platinum gold nickel silicide (PtAu2NiSi4) (Pm) was studied in LDA (remark: doubtful: it includes the strain energy of another functional's geometry), where its formation energy equals -0.2 eV/atom.